DFT-r2SCAN gives the lanthanum platinum aluminum silicide LaPtAlSi₂ in I4mm, #107 a ρλ along the c-axis of 24.61 10⁻¹⁶ Ω m².
DFT-r2SCAN predicts that intermetallic ZnLaPt in P4/nmm, #129 has a ρλ along the c-axis of 37.29 10⁻¹⁶ Ω m².
DFT-PBEsol predicts that intermetallic Au₂Al₃ in P-3m1, #164 (same cell size and shape as Pt₂Al₃) has a ρλ along the c-axis of 16.38 10⁻¹⁶ Ω m².
DFT-r2SCAN gives Ag4IrCu in I422 (on the lattice of Mg4IrCu) a ρλ along the c-axis of 18.77 10⁻¹⁶ Ω m².
r²SCAN+rVV10 gives the niobium titanium boride NbTiB₄ in P6/mmm, #191 (same cell size and shape as ZrTiB₄) a ρλ along the c-axis of 9.631 10⁻¹⁶ Ω m².
DFT-PBEsol gives intermetallic PdNiCu₄ in P4/mmm, #123 (remark: doubtful) a ρλ along the c-axis of 9.902 10⁻¹⁶ Ω m².
DFT-r2SCAN gives MgZnSn in P63mc a ρλ along the c-axis of 23.15 10⁻¹⁶ Ω m².
DFT-PBEsol predicts that intermetallic SrZn₂ in P4/nmm, #129 (remark: doubtful: two programs disagree under PBEsol) has a ρλ along the c-axis of 50.61 10⁻¹⁶ Ω m².
OFR2 predicts that ZrSe in P63/mmc has a ρλ along the c-axis of 22.88 10⁻¹⁶ Ω m².
DFT-r2SCAN gives intermetallic Zr₄PdZn in P4/mmm, #123 a ρλ along the c-axis of 20.92 10⁻¹⁶ Ω m².
DFT-r2SCAN gives NbAsP in P4/nmm, #129 a ρλ along the c-axis of 22.11 10⁻¹⁶ Ω m².
DFT-r2SCAN predicts that IrB4 in R-3m has a ρλ along the c-axis of 13.17 10⁻¹⁶ Ω m².
DFT-r2SCAN predicts that intermetallic PdIn in P6/mmm, #191 has a ρλ along the c-axis of 6.908 10⁻¹⁶ Ω m².
DFT-r2SCAN predicts that MoRu3Si2 in P4/mmm has a ρλ along the c-axis of 33.83 10⁻¹⁶ Ω m².
DFT-r2SCAN predicts that Ba2NiAuAs2 in P-6m2 (remark: doubtful: two programs disagree under PBEsol) has a ρλ along the c-axis of 8093 10⁻¹⁶ Ω m².
DFT-r2SCAN predicts that hcp Zn in P63/mmc has a ρλ along the c-axis of 7.370 10⁻¹⁶ Ω m².